Crystal; Symmetry; Case; Functional; Remark; Result
V3Mn3Ga2N2; P-4m2, no. 115; -1% (110) biaxial strain; MACE-MPA-0 (machine-learned potential); -; "E_strained − E_unstrained 2.025 meV atom⁻¹; average of the two in-plane principal stresses (tension taken as positive) -2.713 GPa"
PtAgCuAl; Pmmm; +2% biaxial strain in the (001) plane, other dimensions held; EAM (force field); doubtful: it relaxed to a cell whose proportions differ from the given one's by over 8%; "E_strained − E_unstrained 9.604 meV atom⁻¹; average of the two in-plane principal stresses (tension taken as positive) 4.906 GPa"
Cu3S2Se; P-6m2; -1.5% biaxial strain in the (0001) plane; SevenNet-l3i5 (machine-learned potential); -; "E_strained − E_unstrained 4.779 meV atom⁻¹; average of the two in-plane principal stresses (tension taken as positive) -2.900 GPa"
Ge2Sb2Se2Te3; Cm, no. 8; +2.4% (001) biaxial strain; PBEsol; -; "E_strained − E_unstrained 9.383 meV atom⁻¹; average of the two in-plane principal stresses (tension taken as positive) 2.189 GPa"
portlandite (CaH2O2); -; +1.5% (0001) biaxial strain; PBE+D3(BJ); -; "E_strained − E_unstrained 1.517 meV atom⁻¹; average of the two in-plane principal stresses (tension taken as positive) 1.896 GPa"
Sc2GeHfO7; Cm, no. 8; under biaxial strain of +2% in the (001) plane, other dimensions fixed; revTPSS; -; "E_strained − E_unstrained 9.041 meV atom⁻¹; average of the two in-plane principal stresses (tension taken as positive) 5.767 GPa"
Ta2O5; Cmmm; +4.5% uniaxial strain along [001], other dimensions held; LDA; -; "E_strained − E_unstrained 58.23 meV atom⁻¹; uniaxial stress (+ tensile, − compressive) 29.14 GPa"
GeO2; C2/c; -0.5% biaxial strain in the (001) plane; PBEsol; -; "E_strained − E_unstrained 0.368 meV atom⁻¹; average of the two in-plane principal stresses (tension taken as positive) -0.353 GPa"
Al5GaP6; P31m; -0.8% biaxial strain in the (0001) plane; GFN1-xTB (tight binding); -; "E_strained − E_unstrained 1.371 meV atom⁻¹; average of the two in-plane principal stresses (tension taken as positive) -1.304 GPa"
TiSiN2O; Cc, no. 9; -1.2% (001) biaxial strain; PBEsol; -; "E_strained − E_unstrained 2.580 meV atom⁻¹; average of the two in-plane principal stresses (tension taken as positive) -2.377 GPa"
Pb3Ge2Te5; R-3m, no. 166; +1% (10-10) biaxial strain; PET-OMat-S (machine-learned potential); -; "E_strained − E_unstrained 1.357 meV atom⁻¹; average of the two in-plane principal stresses (tension taken as positive) 0.668 GPa"
Sc2Ta2GaAs; F222, no. 22; +0.8% (010) biaxial strain; PBE; -; "E_strained − E_unstrained 1.569 meV atom⁻¹; average of the two in-plane principal stresses (tension taken as positive) 1.710 GPa"
Y2InGaO6; P-6m2, no. 187; -0.5% (10-10) biaxial strain; SevenNet-0 (machine-learned potential); -; "E_strained − E_unstrained 0.426 meV atom⁻¹; average of the two in-plane principal stresses (tension taken as positive) -0.995 GPa"
GaAl3P2As2; Pm; +2% biaxial strain in the (001) plane; PBE; -; "E_strained − E_unstrained 8.329 meV atom⁻¹; average of the two in-plane principal stresses (tension taken as positive) 2.988 GPa"
In2CS; R3m, no. 160; under biaxial strain of +2% in the (0001) plane, other dimensions fixed; PET-OMat-S (machine-learned potential); -; "E_strained − E_unstrained 8.573 meV atom⁻¹; average of the two in-plane principal stresses (tension taken as positive) 3.036 GPa"
TiSi2O6; C222, no. 21; uniaxially strained by -2.4% along [010]; LDA; -; "E_strained − E_unstrained 2.105 meV atom⁻¹; uniaxial stress (+ tensile, − compressive) -1.779 GPa"
YSc2N3; C2/m; +1.5% biaxial strain in the (001) plane; LDA; -; "E_strained − E_unstrained 7.445 meV atom⁻¹; average of the two in-plane principal stresses (tension taken as positive) 6.474 GPa"
NbMnCoAl; F-43m, no. 216; -1% (001) biaxial strain; PBE; doubtful: it includes the strain energy of another functional's geometry; E_strained − E_unstrained 9.339 meV atom⁻¹
Cd3Hg2S3Se2; R3m; -1.5% biaxial strain in the (0001) plane, other dimensions held; PET-MAD-S 1.6+D3(BJ) (machine-learned potential); -; "E_strained − E_unstrained 4.719 meV atom⁻¹; average of the two in-plane principal stresses (tension taken as positive) -1.968 GPa"
NbMoN2; P-3m1, no. 164; uniaxially strained by -3% along [0001]; PET-OMAD-S (machine-learned potential); -; "E_strained − E_unstrained 17.90 meV atom⁻¹; uniaxial stress (+ tensile, − compressive) -18.51 GPa"
Sr2AgO4; I4/mmm, no. 139; uniaxially strained by +1% along [100]; PBE; -; "E_strained − E_unstrained 0.729 meV atom⁻¹; uniaxial stress (+ tensile, − compressive) 1.728 GPa"
fluorite thorium(IV) oxide; -; applied [001]–[110] shear of +1.8%; LAK; -; "E_strained − E_unstrained 1.021 meV atom⁻¹; shear stress σ_s 1.222 GPa"
DyTaO4; P2/c; -1% biaxial strain in the (010) plane; PET-OMat-S (machine-learned potential); -; "E_strained − E_unstrained 2.657 meV atom⁻¹; average of the two in-plane principal stresses (tension taken as positive) -3.440 GPa"
ordered MoS1.5Te0.5; P3m1, no. 156; -3% (0001) biaxial strain; PBE+D3(BJ); -; "E_strained − E_unstrained 28.86 meV atom⁻¹; average of the two in-plane principal stresses (tension taken as positive) -8.473 GPa"
rock-salt caesium iodide; -; under biaxial strain of +3% in the (001) plane, other dimensions fixed; PET-MAD-S 1.6 (machine-learned potential); -; "E_strained − E_unstrained 6.837 meV atom⁻¹; average of the two in-plane principal stresses (tension taken as positive) 0.565 GPa"
MgSO; R3m, no. 160; -0.8% (0001) biaxial strain; r2SCAN+rVV10; -; "E_strained − E_unstrained 1.022 meV atom⁻¹; average of the two in-plane principal stresses (tension taken as positive) -1.230 GPa"
Sn2PtSe6; P-3m1, no. 164; uniaxially strained by +1.2% along [11-20]; PBE+D3(BJ); -; "E_strained − E_unstrained 0.832 meV atom⁻¹; uniaxial stress (+ tensile, − compressive) 1.016 GPa"
Ba2TiTaO6; P4/mmm, no. 123; -2% (110) biaxial strain; MACE-MPA-0 (machine-learned potential); -; "E_strained − E_unstrained 10.80 meV atom⁻¹; average of the two in-plane principal stresses (tension taken as positive) -6.582 GPa"
Ba2YNbO6; Fm-3m; +1.5% biaxial strain in the (001) plane; PBE; -; "E_strained − E_unstrained 5.886 meV atom⁻¹; average of the two in-plane principal stresses (tension taken as positive) 4.125 GPa"
CoPtNi2Si4; Pm, no. 6; +2.4% (001) biaxial strain; SevenNet-0 (machine-learned potential); -; "E_strained − E_unstrained 8.287 meV atom⁻¹; average of the two in-plane principal stresses (tension taken as positive) 4.190 GPa"
ordered Sn0.5Si0.125Ge0.375; P3m1, no. 156; +3% (0001) biaxial strain; PBE; doubtful; E_strained − E_unstrained 16.80 meV atom⁻¹
KCoNiIn9; P-6m2, no. 187; -1.2% (10-10) biaxial strain; PET-MAD-S 1.6 (machine-learned potential); -; "E_strained − E_unstrained 2.069 meV atom⁻¹; average of the two in-plane principal stresses (tension taken as positive) -1.194 GPa"